Computed values

crystal	symmetry	experimental value	functional	result
La2 Ta17	I4/mmm, #139	-	r²SCAN	largest atomic magnetic moment 0.09 μ_B; magnetization 0.02 T; Fermi-level spin polarization magnitude 1 %; energy of the lowest non-ferromagnetic order relative to the ferromagnetic state 0.0 meV per magnetic atom
Fe1 La1 O4 Sr1	P4/mmm, #123	Fe1 La1 O4 Sr1 (K2NiF4 type, I4/mmm): ordered moment = 4.96 μB (single crystal, for Fe)	r2SCAN+U	largest atomic magnetic moment 3.84 μ_B; magnetization 0.00 T; energy of the lowest non-ferromagnetic order relative to the ferromagnetic state -302 meV per magnetic atom
Co1 O5 Ra3	P6₃mc, #186	-	r2SCAN+U	largest atomic magnetic moment 2.95 μ_B; magnetization 0.00 T; energy of the lowest non-ferromagnetic order relative to the ferromagnetic state -10 meV per magnetic atom
KNiI4	P-1	-	PBE	largest atomic magnetic moment 0.54 μ_B; magnetization 0.00 T; Fermi-level spin polarization magnitude 4 %